Within r2SCAN+rVV10, KNiSbBr2Cl4 (C2, #5) (remark: doubtful) is found to have an effective mass of electrons of 3.89 m₀.
C10H4N2S2 (P-1) (+0.5% biaxial strain in the (010) plane) was studied in rVV10 (remark: doubtful), where its effective mass of electrons equals 2.11 m₀.
Within DFT-PBEsol, wurtzite magnesium telluride (P6_3mc, #186) (+5.4% shear strain between [1-100] and [11-20]) is found to have an effective mass of electrons of 0.17 m₀.
RbCN (Pmmn, #59) was studied in DFT-PBEsol, where its effective mass of electrons equals 1.16 m₀.
Within DFT-r2SCAN, lithium arsenate (Li3AsO4) (P-43n, #218) is found to have an effective mass of electrons of 0.59 m₀.
tetragonal SrHfO3 (I4/mcm) (+1.5% uniaxial strain along [110], other dimensions held) was studied in SCAN+rVV10, where its effective mass of electrons equals 0.60 m₀.
Within mBJ, Sr3HfTiMnO9 (P3m1, #156) (on the lattice of Ba3HfTiMnO9) (remark: doubtful) is found to have an effective mass of electrons of 1.15 m₀.
Within r2SCAN+D3(BJ), zirconium disulfide (ZrS2) (P6_3mc, #186) (+1% biaxial strain in the (0001) plane, other dimensions held) is found to have an effective mass of electrons of 0.75 m₀.
Within GFN1-xTB (tight binding), AlB3N4 (Cm, #8) (remark: doubtful: it relaxed to a cell whose proportions differ from the given one's by over 8%) is found to have an effective mass of electrons of 0.44 m₀.
hafnium oxide (HfO2) (Pmn2_1, #31) (+2.25% shear strain between [100] and [010]) was studied in TASK, where its effective mass of electrons equals 1.11 m₀.
Ga3Al2N3P2 (Cm) was studied in DFT-r2SCAN, where its effective mass of electrons equals 0.21 m₀.
Within r2SCAN+D3(BJ)-ATM, Lu2Si2O7 (C2/m) is found to have an effective mass of electrons of 0.48 m₀.
Within MVS, rubidium strontium zinc sulfide (Rb2SrZn2S4) (C2/m, #12) is found to have an effective mass of electrons of 0.34 m₀.
C2H6Zn (P21/c) (at 2 GPa) was studied in mTASK, where its effective mass of electrons equals 0.95 m₀.
ordered GaTe0.25S0.75 (Pm, #6) was studied in r2SCAN+D3(BJ) (remark: doubtful), where its effective mass of electrons equals 0.26 m₀.
Within DFT-r2SCAN, SrCaNI (P-3m1, #164) is found to have an effective mass of electrons of 0.70 m₀.
C14H8S2 (P2_1/c, #14) (on the lattice of C14H8Se2) was studied in DFT (LDA) (remark: doubtful), where its effective mass of electrons equals 2.79 m₀.
Within optB88-vdW, rubidium copper fluoride (RbCuF6) (R-3m, #166) (on the lattice of RbAgF6) (remark: doubtful: the gap is so narrow that the bands may be inverted) is found to have an effective mass of electrons of 3.25 m₀.
Within TASK, MgY2SiN4 (I-42m, #121) is found to have an effective mass of electrons of 0.69 m₀.
Bi6Se4S2Te3 (P-1, #2) was studied in rev-vdW-DF2, where its effective mass of electrons equals 0.13 m₀.
Hf2SnGeO8 (I-4m2) (+1.5% shear strain between [110] and [001]) was studied in vdW-DF2, where its effective mass of electrons equals 0.44 m₀.
Within rVV10, C8H18N2O4 (C2/m, #12) is found to have an effective mass of electrons of 2.52 m₀.
calcium beryllium selenide (CaBeSe2) (I-42d, #122) was studied in BEEF-vdW (remark: doubtful), where its effective mass of electrons equals 1.38 m₀.
Within r2SCAN+D3(BJ), HfO3 (Cmcm) is found to have an effective mass of electrons of 0.96 m₀.